DFT results

tetragonal PbTiO<sub>3</sub> / hybrid DFT (HSE06) / theoretical smallest direct gap 4.008 eV
Al2WO6 (P-31m) / DD-r2SCANH / theoretical smallest direct gap 4.940 eV
Cu2HgGeS2Se2 (Fmm2) / B1WC / theoretical smallest direct gap 0.826 eV
trigonal InAl<sub>5</sub>Sb<sub>6</sub> (P3m1, trigonal) / LAK / theoretical smallest direct gap 1.101 eV